Calculations on the reaction SiMe3(NMe2) → C5H14NSi* + H* (by C-H scission; SiMe3(NMe2) = (dimethylamino)trimethylsilane) on H-covered Ru(0001) (1 ML, fcc sites) (in-plane cell area 1.01 nm²) with rev-vdW-DF2//r²SCAN+rVV10 (remark: not checked against measurements) yield a reaction energy (from the separated reactants to the adsorbed products) of 0.46 eV.
With optB88-vdW//rev-vdW-DF2, we obtain for the dissociation of adsorbed Si2H6 into adsorbed SiH3SiH2 and H on O-covered, Si-terminated tetragonal MoSi2(112) (7.3 O nm⁻²) (slab cell with a surface area of 1.24 nm²) (remark: not checked against measurements; the surface itself rearranges; the layer rearranges into a lower form than its reference; the layer has a lower arrangement that the search missed; may include a further rebuilding of the surface) a reaction energy (each species adsorbed separately) of -0.70 eV.
With optB88-vdW//r²SCAN+rVV10, we obtain for the reaction [C2H3O2]* + Mo(C6H6)2 → [C2H3O2]Mo(C6H6)* + C6H6 at a full inhibitor layer of acetic acid (bound by AcOH + OH* → C2H3O2* + H2O; 3.4 per nm²) on a-SiO2 slab with 4.1 surface OH per nm² (in-plane cell area 1.45 nm²) (remark: not checked against measurements; a structure isn't fully relaxed; one patch of a glass that a learned potential made; the slab has a lower form) a reaction energy (from the separated reactants to the separated products) of 1.09 eV.
With optB88-vdW//rev-vdW-DF2, we obtain for CH3N(CH)CH2CN(CH3)CH3* → CH3N(CH)CH2CN(CH2)CH3* + H* on Co(0001) (remark: not checked against measurements) a reaction energy (each species adsorbed separately) of 0.13 eV.
Calculations on the reaction CHCHCHCHCCC* → CCHCHCHCCC* + H* on Mo(110) with RPBE//rev-vdW-DF2 (remark: not checked against measurements) yield a reaction energy (each species adsorbed separately) of -0.44 eV.
With r²SCAN+rVV10//rev-vdW-DF2, we obtain for SiHCl* → SiH* + Cl* on Ni(111) (remark: not checked against measurements) a reaction energy (each species adsorbed separately) of -0.62 eV.
With r²SCAN+rVV10//rev-vdW-DF2, we obtain for the formation of SiH3SiH2SiH2* and HCl* from Si3H8* and Cl* on the Si-terminated (011) facet of MnP-type RhSi (b < a < c setting) (remark: not checked against measurements) a reaction energy (each species adsorbed separately) of 0.22 eV.
With r²SCAN+rVV10//rev-vdW-DF2, we obtain for the reaction SiH3F* → SiH3* + F* on Ni/Si-terminated NiSi(111) (remark: not checked against measurements) a reaction energy (each species adsorbed separately) of -1.45 eV.
Calculations on the reaction GeH4(g) → GeH3* + H* (dissociative adsorption) at facing atoms of two dimer rows (bare Si and bare Si) on clean Si(001)-(2×1) (in-plane supercell area 2.36 nm²) with HSE06-D3(BJ)//r²SCAN+rVV10 (remark: not checked against measurements; a state with two lone dangling bonds may have a lower, spin-polarized form) yield a reaction energy (from the separated reactants to the product) of -2.16 eV.
Calculations on the reaction IrH* + H* → Ir* + H2* on Ir(111) with r²SCAN+rVV10//rev-vdW-DF2 (remark: this method puts whole depositions too far uphill) yield a reaction energy (each species adsorbed separately) of 1.26 eV.
With HSE06-D3(BJ)//r²SCAN+rVV10, we obtain for the reaction C3H9OSi* + H2O → C3H10OSi + OH* at a full inhibitor layer of (dimethylamino)trimethylsilane (bound by SiMe3(NMe2) + H* → SiC3H9* + C2H7N; 3.0 per nm²) on monoclinic ZrO2(-111), hydroxylated (4.5 bridging OH per nm²) (in-plane cell area 1.33 nm²) (remark: r2SCAN+rVV10 missed its lab check on layers' densities and losses) a reaction energy (from the separated reactants to the adsorbed products) of 0.00 eV, a reaction energy (from the separated reactants to the separated products) of 0.94 eV and a desorption energy of the gaseous product of 0.95 eV.
Calculations on decomposition of adsorbed CH3NC(CH3)(O)O to adsorbed CH3C(O)O and adsorbed CH3N on the Cu(111) surface with optB88-vdW//rev-vdW-DF2 (remark: not checked against measurements) yield a reaction energy (each species adsorbed separately) of -1.27 eV.
With r²SCAN+rVV10//rev-vdW-DF2, we obtain for the reaction RuCl2* → RuCl* + Cl* on Al-terminated RuAl(100) (remark: this method puts whole depositions too far uphill) a reaction energy (each species adsorbed separately) of -0.35 eV.
With RPBE//rev-vdW-DF2, we obtain for the reaction Ti(N(CH3)2)2Cl2* + SiI3* → Ti(N(CH3)2)2Cl* + SiClI3* on Si-terminated C54-TiSi2(111) (remark: this method puts whole depositions too far uphill) a reaction energy (each species adsorbed separately) of 1.01 eV.
With r²SCAN+rVV10, we obtain for the reaction C4H7O* + H2O → butanal + OH* at a full inhibitor layer of butanal (bound by butanal → C4H7O* + ½ H2; 4.0 per nm²) on W(110) (clean surface) (in-plane cell area 1.48 nm²) (remark: this method missed its lab check on layers' densities and losses) a reaction energy (from the separated reactants to the adsorbed products) of -0.38 eV.
Calculations on the reaction Ir(CH2CHCH2)(CH2CHCH)* → Ir(CH2CHCH2)* + CH2CHCH* on Si-terminated IrSi(011) (axes b < a < c) with optB88-vdW//rev-vdW-DF2 (remark: this method puts whole depositions too far uphill) yield a reaction energy (each species adsorbed separately) of -0.46 eV.
With HSE06-D3(BJ)//r²SCAN+rVV10, we obtain for the reaction Ru(PhEt)(Et-chd) → Ru(PhEt)* + Et-chd (Ru(PhEt)(Et-chd) = (1-ethyl-1,4-cyclohexadiene)(ethylbenzene)ruthenium) at a full inhibitor layer of butanal (bound by butanal → C4H8O*; 0.9 per nm²) on NH2/NH-terminated amorphous Si3N4 (4.3 NH2/nm², 4.3 NH/nm²) (in-plane cell area 1.16 nm²) (remark: not checked against measurements; its edge-sharing tetrahedra may be unusually reactive; one patch of a glass that a learned potential made; the slab has a lower form) a reaction energy (from the separated reactants to the separated products) of 1.72 eV.
With r²SCAN+rVV10//rev-vdW-DF2, we obtain for the decomposition of adsorbed Al(CH3CH(CH2)CH3)Cl2 to surface-bound Al(CH3CH(CH2)CH3)Cl and one Cl adatom on the Al-terminated (110) surface of Al3Ta (remark: this method puts whole depositions too far uphill) a reaction energy (each species adsorbed separately) of 0.53 eV.
With RPBE//r²SCAN+rVV10, we obtain for the etch step *HfF5 + *O + HF(g) + H2O(g) → *HfF5-F + *O-H + H2O(g) (HF splitting its H-F bond over HfF5 and O, with H2O as the proton's relay) on fluorinated monoclinic HfO2(-111), with 18.3 F per nm² (1.31 nm² cell) (remark: not checked against measurements; other bonds change too; the product isn't quite the equation's; the surface is metastable, as it has a lower form) a reaction energy (from the separated reactants to the separated products) of 0.87 eV, a reaction energy (from the separated reactants to the adsorbed products, before desorption) of 0.85 eV and a desorption energy of the gaseous product of 0.03 eV.
Calculations on CHNH(ads) → HCN(ads) + H(ads) on NiAl(110) with mixed Al/Ni termination with rev-vdW-DF2 (remark: not checked against measurements) yield a reaction energy (each species adsorbed separately) of 0.21 eV.
Calculations on the reaction Ge-H* + PH3 → Ge-PH2* + H2 on (2×1)-reconstructed Si0.5Ge0.5(100) with each dimer atom capped by one H (in-plane cell area 1.22 nm²) with ωB97M-V//r²SCAN+rVV10 (remark: not checked against measurements; one random arrangement of the alloy) yield a reaction energy (from the separated reactants to the adsorbed products) of -0.29 eV, a reaction energy (from the separated reactants to the separated products) of -0.24 eV and a desorption energy of the gaseous product of 0.05 eV.
With HSE06-D3(BJ)//r²SCAN+rVV10, we obtain for the reaction O-H* + HfCp(OMe)3 → O-Hf(C5H5)(OMe)2* + MeOH (HfCp(OMe)3 = (cyclopentadienyl)trimethoxohafnium) on amorphous MoO3 with 4.1 × 10¹⁴ OH/cm² (model of Mo native oxide) (in-plane cell area 1.46 nm²) (remark: not checked against measurements; one patch of a glass that a learned potential made) a reaction energy (from the separated reactants to the separated products) of -1.17 eV and a reaction energy (from the separated reactants to the separated products, with the surface annealed) of -1.20 eV.
With RPBE//rev-vdW-DF2, we obtain for dissociation of adsorbed cyclo[CH(SiCl2)CHCHCHCH] into adsorbed Cp and adsorbed SiCl2 on Ru/Si-terminated CsCl-type RuSi(110) (remark: not checked against measurements) a reaction energy (each species adsorbed separately) of 0.16 eV.
With optB88-vdW//rev-vdW-DF2, we obtain for CH2COH* → CHCOH* + H* on Rh(111) (remark: not checked against measurements) a reaction energy (each species adsorbed separately) of -0.30 eV.